[r2SCAN] AsSc₃Se₂ [Immm, no. 71]: RMS atomic displacement (Sc, a axis, 298 K) = 0.091 Å, r.m.s. amplitude of vibration of scandium parallel to the b axis at 298 K = 0.090 Å, r.m.s. amplitude of thermal vibration of Sc along the c-axis at T = 298 K = 0.089 Å, RMS atomic displacement (As, a axis, 298 K) = 0.075 Å, r.m.s. amplitude of vibration of arsenic parallel to the b axis at 298 K = 0.076 Å, r.m.s. amplitude of thermal vibration of As along the c-axis at T = 298 K = 0.078 Å
[r2SCAN+U] MoO₆Sr₄ [C2/c, no. 15]: RMS atomic displacement (Sr, a axis, 298 K) = 0.081 Å, r.m.s. amplitude of vibration of strontium parallel to the b axis at 298 K = 0.084 Å, r.m.s. amplitude of thermal vibration of Sr along the c-axis at T = 298 K = 0.082 Å, RMS atomic displacement (Mo, a axis, 298 K) = 0.060 Å, r.m.s. amplitude of vibration of molybdenum parallel to the b axis at 298 K = 0.065 Å, r.m.s. amplitude of thermal vibration of Mo along the c-axis at T = 298 K = 0.060 Å
[r2SCAN] AgZnInF6 [P-31c]: r.m.s. amplitude of thermal vibration of Ag along the c-axis at T = 298 K = 0.128 Å, root mean square atomic displacement (Ag, ⊥ c, 298 K) = 0.138 Å, r.m.s. amplitude of thermal vibration of Zn along the c-axis at T = 298 K = 0.152 Å, root mean square atomic displacement (Zn, ⊥ c, 298 K) = 0.111 Å, r.m.s. amplitude of thermal vibration of In along the c-axis at T = 298 K = 0.147 Å, root mean square atomic displacement (In, ⊥ c, 298 K) = 0.107 Å
[r2SCAN+U] Ba2ZrVO6 [I4/mmm]: r.m.s. amplitude of thermal vibration of Ba along the c-axis at T = 298 K = 0.074 Å, root mean square atomic displacement (Ba, ⊥ c, 298 K) = 0.072 Å, r.m.s. amplitude of thermal vibration of Zr along the c-axis at T = 298 K = 0.062 Å, root mean square atomic displacement (Zr, ⊥ c, 298 K) = 0.055 Å, r.m.s. amplitude of thermal vibration of V along the c-axis at T = 298 K = 0.058 Å, root mean square atomic displacement (V, ⊥ c, 298 K) = 0.060 Å
[r2SCAN+U] AsMnO₆Sr₂ [I4/m, no. 87]: r.m.s. amplitude of thermal vibration of Sr along the c-axis at T = 298 K = 0.080 Å, root mean square atomic displacement (Sr, ⊥ c, 298 K) = 0.072 Å, r.m.s. amplitude of thermal vibration of Mn along the c-axis at T = 298 K = 0.074 Å, root mean square atomic displacement (Mn, ⊥ c, 298 K) = 0.053 Å, r.m.s. amplitude of thermal vibration of As along the c-axis at T = 298 K = 0.052 Å, root mean square atomic displacement (As, ⊥ c, 298 K) = 0.054 Å
[r2SCAN] CaHg₂ [P6/mmm, no. 191]: r.m.s. amplitude of thermal vibration of Ca along the c-axis at T = 298 K = 0.108 Å, root mean square atomic displacement (Ca, ⊥ c, 298 K) = 0.145 Å, r.m.s. amplitude of thermal vibration of Hg along the c-axis at T = 298 K = 0.178 Å, root mean square atomic displacement (Hg, ⊥ c, 298 K) = 0.125 Å
[r2SCAN] AlInMoO₆ [P4₂nm, no. 102]: r.m.s. amplitude of thermal vibration of O along the c-axis at T = 298 K = 0.069 Å, root mean square atomic displacement (O, ⊥ c, 298 K) = 0.074 Å
[r2SCAN+rVV10] SrCaMgAsP [Cmc21]: RMS atomic displacement (Mg, a axis, 298 K) = 0.088 Å, r.m.s. amplitude of vibration of magnesium parallel to the b axis at 298 K = 0.094 Å, r.m.s. amplitude of thermal vibration of Mg along the c-axis at T = 298 K = 0.109 Å, RMS atomic displacement (As, a axis, 298 K) = 0.085 Å, r.m.s. amplitude of vibration of arsenic parallel to the b axis at 298 K = 0.091 Å, r.m.s. amplitude of thermal vibration of As along the c-axis at T = 298 K = 0.089 Å
[r2SCAN+U] SrNi2Fe(PO4)3 [Imma]: RMS atomic displacement (Fe, a axis, 298 K) = 0.056 Å, r.m.s. amplitude of vibration of iron parallel to the b axis at 298 K = 0.069 Å, r.m.s. amplitude of thermal vibration of Fe along the c-axis at T = 298 K = 0.066 Å, RMS atomic displacement (P, a axis, 298 K) = 0.064 Å, r.m.s. amplitude of vibration of phosphorus parallel to the b axis at 298 K = 0.061 Å, r.m.s. amplitude of thermal vibration of P along the c-axis at T = 298 K = 0.061 Å
[r2SCAN] BBaF₂InO₃ [P6₃/m, no. 176]: r.m.s. amplitude of thermal vibration of O along the c-axis at T = 298 K = 0.130 Å, root mean square atomic displacement (O, ⊥ c, 298 K) = 0.090 Å, r.m.s. amplitude of thermal vibration of F along the c-axis at T = 298 K = 0.094 Å, root mean square atomic displacement (F, ⊥ c, 298 K) = 0.149 Å
[r2SCAN] Al₂F₂O₄Sn [Pnma, no. 62]: RMS atomic displacement (Al, a axis, 298 K) = 0.064 Å, r.m.s. amplitude of vibration of aluminum parallel to the b axis at 298 K = 0.062 Å, r.m.s. amplitude of thermal vibration of Al along the c-axis at T = 298 K = 0.068 Å, RMS atomic displacement (Sn, a axis, 298 K) = 0.062 Å, r.m.s. amplitude of vibration of tin parallel to the b axis at 298 K = 0.063 Å, r.m.s. amplitude of thermal vibration of Sn along the c-axis at T = 298 K = 0.062 Å
[r2SCAN+U+rVV10] Cl₈Ga₂Ni [C2/c, no. 15]: RMS atomic displacement (Ni, a axis, 298 K) = 0.140 Å, r.m.s. amplitude of vibration of nickel parallel to the b axis at 298 K = 0.153 Å, r.m.s. amplitude of thermal vibration of Ni along the c-axis at T = 298 K = 0.113 Å, RMS atomic displacement (Ga, a axis, 298 K) = 0.143 Å, r.m.s. amplitude of vibration of gallium parallel to the b axis at 298 K = 0.153 Å, r.m.s. amplitude of thermal vibration of Ga along the c-axis at T = 298 K = 0.119 Å
[r2SCAN+rVV10] BaGa₂Te₄ [Cccm, no. 66]: RMS atomic displacement (Te, a axis, 298 K) = 0.119 Å, r.m.s. amplitude of vibration of tellurium parallel to the b axis at 298 K = 0.123 Å, r.m.s. amplitude of thermal vibration of Te along the c-axis at T = 298 K = 0.123 Å
[r2SCAN] francisite-type ClCu₃O₈Se₂Y: RMS atomic displacement (O, a axis, 298 K) = 0.111 Å, r.m.s. amplitude of vibration of oxygen parallel to the b axis at 298 K = 0.106 Å, r.m.s. amplitude of thermal vibration of O along the c-axis at T = 298 K = 0.095 Å
[r2SCAN+rVV10] SrAt2 [P-3m1]: r.m.s. amplitude of thermal vibration of Sr along the c-axis at T = 298 K = 0.216 Å, root mean square atomic displacement (Sr, ⊥ c, 298 K) = 0.153 Å, r.m.s. amplitude of thermal vibration of At along the c-axis at T = 298 K = 0.170 Å, root mean square atomic displacement (At, ⊥ c, 298 K) = 0.182 Å
[r2SCAN+U] Rb₂Co(H₂P₂O₇)₂·2H₂O [P1̄, no. 2]: RMS atomic displacement (Rb, a axis, 298 K) = 0.162 Å, r.m.s. amplitude of vibration of rubidium parallel to the b axis at 298 K = 0.165 Å, r.m.s. amplitude of thermal vibration of Rb along the c-axis at T = 298 K = 0.151 Å, RMS atomic displacement (Co, a axis, 298 K) = 0.112 Å, r.m.s. amplitude of vibration of cobalt parallel to the b axis at 298 K = 0.111 Å, r.m.s. amplitude of thermal vibration of Co along the c-axis at T = 298 K = 0.106 Å
[r2SCAN+U] La2CoMnO6 [P21/c]: RMS atomic displacement (Mn, a axis, 298 K) = 0.054 Å, r.m.s. amplitude of vibration of manganese parallel to the b axis at 298 K = 0.056 Å, r.m.s. amplitude of thermal vibration of Mn along the c-axis at T = 298 K = 0.054 Å, RMS atomic displacement (O, a axis, 298 K) = 0.081 Å, r.m.s. amplitude of vibration of oxygen parallel to the b axis at 298 K = 0.087 Å, r.m.s. amplitude of thermal vibration of O along the c-axis at T = 298 K = 0.082 Å
[r2SCAN+U] orthorhombic perovskite CaCrO₃: RMS atomic displacement (Ca, a axis, 298 K) = 0.080 Å, r.m.s. amplitude of vibration of calcium parallel to the b axis at 298 K = 0.079 Å, r.m.s. amplitude of thermal vibration of Ca along the c-axis at T = 298 K = 0.077 Å, RMS atomic displacement (Cr, a axis, 298 K) = 0.054 Å, r.m.s. amplitude of vibration of chromium parallel to the b axis at 298 K = 0.063 Å, r.m.s. amplitude of thermal vibration of Cr along the c-axis at T = 298 K = 0.054 Å
[r2SCAN+rVV10] CrInSe₃ [Pnma, no. 62]: RMS atomic displacement (In, a axis, 298 K) = 0.138 Å, r.m.s. amplitude of vibration of indium parallel to the b axis at 298 K = 0.112 Å, r.m.s. amplitude of thermal vibration of In along the c-axis at T = 298 K = 0.134 Å, RMS atomic displacement (Cr, a axis, 298 K) = 0.107 Å, r.m.s. amplitude of vibration of chromium parallel to the b axis at 298 K = 0.094 Å, r.m.s. amplitude of thermal vibration of Cr along the c-axis at T = 298 K = 0.103 Å
[r2SCAN+U] CaCrP2O7 [P-1]: RMS atomic displacement (Ca, a axis, 298 K) = 0.106 Å, r.m.s. amplitude of vibration of calcium parallel to the b axis at 298 K = 0.079 Å, r.m.s. amplitude of thermal vibration of Ca along the c-axis at T = 298 K = 0.101 Å, RMS atomic displacement (Cr, a axis, 298 K) = 0.069 Å, r.m.s. amplitude of vibration of chromium parallel to the b axis at 298 K = 0.074 Å, r.m.s. amplitude of thermal vibration of Cr along the c-axis at T = 298 K = 0.097 Å
[r2SCAN+U] GeNiO₆Pt [P3̄1c, no. 163]: r.m.s. amplitude of thermal vibration of Ni along the c-axis at T = 298 K = 0.068 Å, root mean square atomic displacement (Ni, ⊥ c, 298 K) = 0.065 Å, r.m.s. amplitude of thermal vibration of Pt along the c-axis at T = 298 K = 0.058 Å, root mean square atomic displacement (Pt, ⊥ c, 298 K) = 0.048 Å, r.m.s. amplitude of thermal vibration of Ge along the c-axis at T = 298 K = 0.068 Å, root mean square atomic displacement (Ge, ⊥ c, 298 K) = 0.058 Å
[r2SCAN+rVV10] Se₃SiTl₂ [P1̄, no. 2]: RMS atomic displacement (Tl, a axis, 298 K) = 0.219 Å, r.m.s. amplitude of vibration of thallium parallel to the b axis at 298 K = 0.211 Å, r.m.s. amplitude of thermal vibration of Tl along the c-axis at T = 298 K = 0.186 Å, RMS atomic displacement (Si, a axis, 298 K) = 0.153 Å, r.m.s. amplitude of vibration of silicon parallel to the b axis at 298 K = 0.134 Å, r.m.s. amplitude of thermal vibration of Si along the c-axis at T = 298 K = 0.130 Å
[r2SCAN] Ba₄F₆O [P6₃mc, no. 186]: r.m.s. amplitude of thermal vibration of Ba along the c-axis at T = 298 K = 0.141 Å, root mean square atomic displacement (Ba, ⊥ c, 298 K) = 0.129 Å, r.m.s. amplitude of thermal vibration of O along the c-axis at T = 298 K = 0.134 Å, root mean square atomic displacement (O, ⊥ c, 298 K) = 0.120 Å, r.m.s. amplitude of thermal vibration of F along the c-axis at T = 298 K = 0.176 Å, root mean square atomic displacement (F, ⊥ c, 298 K) = 0.165 Å
[r2SCAN] Ca₂La₃O₁₄Sb₃ [R3̄m, no. 166]: r.m.s. amplitude of thermal vibration of Ca along the c-axis at T = 298 K = 0.070 Å, root mean square atomic displacement (Ca, ⊥ c, 298 K) = 0.104 Å, r.m.s. amplitude of thermal vibration of La along the c-axis at T = 298 K = 0.087 Å, root mean square atomic displacement (La, ⊥ c, 298 K) = 0.063 Å, r.m.s. amplitude of thermal vibration of Sb along the c-axis at T = 298 K = 0.052 Å, root mean square atomic displacement (Sb, ⊥ c, 298 K) = 0.053 Å
[r2SCAN] AuK₃Sn₄ [Pmmn, no. 59]: RMS atomic displacement (K, a axis, 298 K) = 0.199 Å, r.m.s. amplitude of vibration of potassium parallel to the b axis at 298 K = 0.243 Å, r.m.s. amplitude of thermal vibration of K along the c-axis at T = 298 K = 0.183 Å, RMS atomic displacement (Au, a axis, 298 K) = 0.185 Å, r.m.s. amplitude of vibration of gold parallel to the b axis at 298 K = 0.156 Å, r.m.s. amplitude of thermal vibration of Au along the c-axis at T = 298 K = 0.117 Å
[r2SCAN] BaLa2F8 [C2/m]: RMS atomic displacement (Ba, a axis, 298 K) = 0.119 Å, r.m.s. amplitude of vibration of barium parallel to the b axis at 298 K = 0.089 Å, r.m.s. amplitude of thermal vibration of Ba along the c-axis at T = 298 K = 0.092 Å, RMS atomic displacement (La, a axis, 298 K) = 0.095 Å, r.m.s. amplitude of vibration of lanthanum parallel to the b axis at 298 K = 0.077 Å, r.m.s. amplitude of thermal vibration of La along the c-axis at T = 298 K = 0.082 Å
[r2SCAN] CrO₆PtSn [P4₂nm, no. 102]: r.m.s. amplitude of thermal vibration of Pt along the c-axis at T = 298 K = 0.043 Å, root mean square atomic displacement (Pt, ⊥ c, 298 K) = 0.047 Å, r.m.s. amplitude of thermal vibration of Cr along the c-axis at T = 298 K = 0.049 Å, root mean square atomic displacement (Cr, ⊥ c, 298 K) = 0.056 Å, r.m.s. amplitude of thermal vibration of Sn along the c-axis at T = 298 K = 0.048 Å, root mean square atomic displacement (Sn, ⊥ c, 298 K) = 0.057 Å
[r2SCAN] LiB(OH)4 [Pbca]: RMS atomic displacement (Li, a axis, 298 K) = 0.123 Å, r.m.s. amplitude of vibration of lithium parallel to the b axis at 298 K = 0.119 Å, r.m.s. amplitude of thermal vibration of Li along the c-axis at T = 298 K = 0.113 Å, RMS atomic displacement (H, a axis, 298 K) = 0.148 Å, r.m.s. amplitude of vibration of hydrogen parallel to the b axis at 298 K = 0.164 Å, r.m.s. amplitude of thermal vibration of H along the c-axis at T = 298 K = 0.159 Å
[r2SCAN] Cr₅KS₈ [C2/m, no. 12]: RMS atomic displacement (S, a axis, 298 K) = 0.081 Å, r.m.s. amplitude of vibration of sulfur parallel to the b axis at 298 K = 0.076 Å, r.m.s. amplitude of thermal vibration of S along the c-axis at T = 298 K = 0.083 Å
[r2SCAN+U] huntite-type B₄Fe₃LaO₁₂: r.m.s. amplitude of thermal vibration of O along the c-axis at T = 298 K = 0.100 Å, root mean square atomic displacement (O, ⊥ c, 298 K) = 0.085 Å
[r2SCAN] CaClCuO₃Sm [P4/nmm, no. 129]: r.m.s. amplitude of thermal vibration of Ca along the c-axis at T = 298 K = 0.102 Å, root mean square atomic displacement (Ca, ⊥ c, 298 K) = 0.088 Å, r.m.s. amplitude of thermal vibration of Sm along the c-axis at T = 298 K = 0.090 Å, root mean square atomic displacement (Sm, ⊥ c, 298 K) = 0.071 Å, r.m.s. amplitude of thermal vibration of Cu along the c-axis at T = 298 K = 0.093 Å, root mean square atomic displacement (Cu, ⊥ c, 298 K) = 0.060 Å
[r2SCAN+U] Co₂O₇P₂ [P2₁/c, no. 14]: RMS atomic displacement (Co, a axis, 298 K) = 0.097 Å, r.m.s. amplitude of vibration of cobalt parallel to the b axis at 298 K = 0.078 Å, r.m.s. amplitude of thermal vibration of Co along the c-axis at T = 298 K = 0.078 Å, RMS atomic displacement (P, a axis, 298 K) = 0.066 Å, r.m.s. amplitude of vibration of phosphorus parallel to the b axis at 298 K = 0.066 Å, r.m.s. amplitude of thermal vibration of P along the c-axis at T = 298 K = 0.071 Å